Simulation summary

β-Ga2O3 [C2/m], interstitial Ni, charge +2, 2 unpaired electrons
functional: hybrid DFT (HSE06)
distance between Ni and its 6th closest O neighbour: 2.28 Å
k_stretch(Ni–O) for the 6th nearest O: -0.7 eV/Å²
nearest-neighbor Ni–Ga distance: 2.37 Å
radial force constant of the shortest Ni–Ga pair: 7.8 eV/Å²